Simulation summary

In the lab, CdS (F-43m) shows a band gap of 2.42 eV (sphalerite, 298 K). HSE06@PBE predicts that hawleyite (CdS) has a calculated band-gap energy of 2.04 eV.